[HSE06+D3(BJ)] interstitially incorporated O close to where an amorphous Al2O3 film meets a single layer of MoS2, 0.2 Å into the monolayer MoS2 from interface 1, bonded to 1 S at charge 0, bonded to 1 Al + 1 S at charge -2 (remark: one site in one model; one charge is only metastable; includes a wider rearrangement of the stack; not converged with the cell's size; this method missed its lab check): -1/-2 trap level above the valence band edge of amorphous Al2O3 = 2.77 eV, separation between the amorphous Al2O3 conduction-band edge and the -1/-2 trap level, EC − Et = 2.67 eV
[DFT-HSE06] As vacancy near the Al2O3/In-terminated InAs(001) interface, 8.2 Å into the InAs from interface 2, the lower cation-terminated (001) face of InAs against Al2O3, at a site bonded to 4 In (remark: one site in one model; one charge is only metastable; this method missed its lab check): +3/+1 trap level above the valence band edge of amorphous Al2O3 = 1.79 eV, separation between the amorphous Al2O3 conduction-band edge and the +3/+1 trap level, EC − Et = 3.65 eV, E(+2/+1) − EV, with EV of InAs = -0.30 eV, trap depth below the InAs conduction band edge, +2/+1 transition = 0.55 eV, +2/+1 trap level above the valence band edge of amorphous Al2O3 = 1.49 eV, separation between the amorphous Al2O3 conduction-band edge and the +2/+1 trap level, EC − Et = 3.95 eV
[DFT-HSE06] interstitial O near the interface of amorphous HfO2 on amorphous Al2O3, 0.9 Å into the amorphous HfO2 from interface 1, bonded to 1 Hf + 1 O at charge +2, bonded to 2 Al + 1 Hf at charge -2 (remark: one site in one model; includes a wider rearrangement of the stack; not converged with the cell's size; this method missed its lab check): +1/0 trap level above the valence band edge of amorphous Al2O3 = 1.80 eV, separation between the amorphous Al2O3 conduction-band edge and the +1/0 trap level, EC − Et = 3.64 eV
[DFT-HSE06] an In vacancy near the interface of Al2O3 on In0.5Ga0.5As(110), 7.0 Å into the In0.5Ga0.5As from interface 2, the lower (110) face of In0.5Ga0.5As against Al2O3, at a site bonded to 4 As (remark: one site in one model; the defect moves or rebonds away from this site; this method missed its lab check): +1/-2 trap level above the valence band edge of amorphous Al2O3 = 3.82 eV, separation between the amorphous Al2O3 conduction-band edge and the +1/-2 trap level, EC − Et = 1.62 eV
[HISS] an O vacancy with added H near the interface of amorphous Al2O3 on amorphous SiO2, 2.6 Å into the amorphous Al2O3 from interface 1 (remark: one site in one model; a metastable level in HSE06; includes a wider rearrangement of the stack; an unsure charge correction; the same calculation in HSE06 missed its lab check): 0/-1 trap level above the valence band edge of amorphous Al2O3 = 5.06 eV